First-principles data

r²SCAN gives Sn2AgSr3 (Pnma, orthorhombic) a closest Ag–Sn contact distance of 2.85 Å and a closest Sr–Ag contact distance of 3.29 Å.
r2SCAN+rVV10 predicts that KBiGeS4 (P21/c) has an average partial charge on potassium by Bader partitioning of 0.85 e, an average partial charge on bismuth by Bader partitioning of 1.42 e, an average partial charge on germanium by Bader partitioning of 1.41 e and an average partial charge on sulfur by Bader partitioning of -0.92 e.
r²SCAN predicts that NbHf2ScC4 (P2/m, monoclinic) has a Sc 3d partial density of states at the Fermi level per eV per Sc atom of 0.071, a Hf 5d partial density of states at the Fermi level per eV per Hf atom of 0.078, a Nb 4d partial density of states at the Fermi level per eV per Nb atom of 0.13 and a C 2p partial density of states at the Fermi level per eV per C atom of 0.17.
r²SCAN predicts that BaIr2Ga3 (Cmcm) has a C11 of 143 GPa, a C12 of 93.1 GPa, a C13 of 56.1 GPa, a C22 of 169 GPa, a C23 of 89.8 GPa and a C33 of 253 GPa.
r2SCAN+rVV10 predicts that Na2PbBr4 (Cmmm) has a C11 of 27.7 GPa, a C12 of 6.3 GPa, a C13 of 13.3 GPa, a C22 of 33.2 GPa, a C23 of 8.1 GPa and a C33 of 33.3 GPa.
HSE predicts that AgPaCl6 (C2/m) has a calculated minimum direct band gap of 2.98 eV, a calculated band gap in the presence of spin-orbit coupling of 2.78 eV and a calculated smallest direct gap including spin–orbit coupling (SOC) of 2.78 eV.
r2SCAN+rVV10 predicts that TlSeO2F (P2_1/m, monoclinic) has an electron m* (∥ a) of 0.43 m0, an electron effective mass along the b axis of 2.7 m0 and a conduction-band effective mass normal to the (001) plane of 4.4 m0.
r²SCAN gives Sn2FeLa8 (C2/m, monoclinic) a cell volume per atom of 31.3 Å³/atom.
r²SCAN gives PtPd2Rh2 (Cmcm, orthorhombic) an absorptive part of the interband relative permittivity at 3 eV of 12 and an absorptive part of the interband relative permittivity at 5 eV of 4.1.
r²SCAN predicts that Zn3Pt12Pd (P4/mmm, tetragonal) has a product of resistivity and electron mean free path along the least favourable axis of 10.8 ×10⁻¹⁶ Ω m².
r²SCAN gives HfNiIrAl (F-43m) a mean Hf Bader volume of 12.0 Å³, a mean Ni Bader volume of 14.4 Å³, a mean Ir Bader volume of 26.2 Å³ and a mean Al Bader volume of 6.7 Å³.
r²SCAN gives Pu2NiCaN4 (Cmcm, orthorhombic) a modulus of the Ni atomic spin moment with SO coupling of 0.92 μB, a modulus of the Pu atomic spin moment with SO coupling of 3.22 μB, a modulus of the N atomic spin moment with SO coupling of 0.23 μB and a net spin magnetic moment including spin–orbit interaction of 5.71 μB per formula unit.